We ran MN12-L on W$_{2}$HfSi$_{2}$C$_{5}$ (space group P3m1) and found that its average DOS within approximately ±0.2 eV of the Fermi level is 0.497 states/eV per atom.
When NiCuTe (space group F$\bar{4}$3m) is calculated with rMS-RPBEl, the average DOS within approximately ±0.2 eV of the Fermi level is 0.500 states/eV per atom and the average Fermi velocity is 6.186 10⁵ m/s.
When Ru$_{7}$Al (space group Fm$\bar{3}$m) is calculated with DFT (PBEsol), the average DOS within approximately ±0.2 eV of the Fermi level is 1.138 states/eV per atom.
We ran MS-PBEl on CuGaSn2O6 (space group R3) and found that its average DOS within approximately ±0.2 eV of the Fermi level is 0.776 states/eV per atom.
We ran DFT (PBEsol) on GaB$_{2}$Sb$_{3}$ (space group P3m1) and found that its average DOS within approximately ±0.2 eV of the Fermi level is 0.135 states/eV per atom.
We ran r²SCAN+rVV10 on YNi$_{3}$Ag$_{2}$ (space group P6/mmm) and found that its average DOS within approximately ±0.2 eV of the Fermi level is 0.700 states/eV per atom.
When Au$_{3}$Ag$_{2}$ (space group C2/m) (at a pressure of 4 GPa) is calculated with WC, the average DOS within approximately ±0.2 eV of the Fermi level is 0.253 states/eV per atom.
When LaPtNiSi (space group R3m) (fixed LaPtNiAl cell) is calculated with HISS+SOC, the average DOS within approximately ±0.2 eV of the Fermi level is 0.384 states/eV per atom and the average Fermi velocity is 7.066 10⁵ m/s.
When SiSn (space group R-3m) (-1% uniaxial strain along [0001]) is calculated with HSE06 hybrid DFT, the average DOS within approximately ±0.2 eV of the Fermi level is 0.098 states/eV per atom.
When AlCo$_{3}$Ge$_{2}$ (space group P6/mmm) is calculated with HSE06 hybrid DFT, the average DOS within approximately ±0.2 eV of the Fermi level is 0.215 states/eV per atom, the spin polarization around the Fermi energy is -19.12 % and the max. atomic spin moment m$_{s}$ is 0.486 μB.
We ran LDA (VWN) on TiTa$_{2}$WN$_{4}$ (space group P3m1) and found that its average DOS within approximately ±0.2 eV of the Fermi level is 0.270 states/eV per atom.
When Mo2SnN (space group P63/mmc) is calculated with DFT (PBEsol), the average DOS within approximately ±0.2 eV of the Fermi level is 0.704 states/eV per atom.
We ran HSE06 hybrid DFT on CuO (space group P4$_{2}$/mmc) (under uniaxial strain of -0.8% in the [100] direction) and found that its average DOS within approximately ±0.2 eV of the Fermi level is 0.365 states/eV per atom, its average Fermi velocity is 4.111 10⁵ m/s, its E$_{strain}$ is 0.273 meV/atom and its longitudinal stress in uniaxial tension (+) or compression (−) is -0.974 GPa.
We ran DFT (PBEsol) on CaPdAlGe (space group R3m) and found that its average DOS within approximately ±0.2 eV of the Fermi level is 0.528 states/eV per atom, its average Fermi velocity is 5.000 10⁵ m/s, its G$_{H}$ is 35.02 GPa, its Young's modulus E in the Hill approximation is 89.86 GPa, its elastic stiffness coefficient c$_{11}$ is 150.2 GPa and its elastic stiffness coefficient c$_{12}$ is 71.31 GPa.
We ran r²SCAN+SOC on MgTiCu4 (space group Cmmm) (on the lattice of MgTiAu4) and found that its average DOS within approximately ±0.2 eV of the Fermi level is 0.523 states/eV per atom.
We ran r2SCAN meta-GGA on ordered Mg$_{0.6}$Zn$_{0.2}$Cd$_{0.2}$ (space group Imm2) and found that its average DOS within approximately ±0.2 eV of the Fermi level is 0.281 states/eV per atom.